DFT results

Crystal	Case	Method	Remark	⁷¹Ga quadrupole coupling constant (C_Q) [MHz]
amorphous InGaZnO4 of low density (4.75 g/cm³)	Ga atom (bonded to 4 O; 3.83 Å from the defect) at interstitial H (charge -1; as a hydroxyl; nearest metals Ga at 2.4 Å, In at 2.5 Å, Zn at 2.7 Å, In at 2.9 Å and In at 3.0 Å)	LAK on r²SCAN geometries	such values missed their lab check; a learned potential made the glass; metals trap two of the electrons, and in HSE06 such forms are almost never as stable as charge +1; the sign means little, as η is near 1	-12.8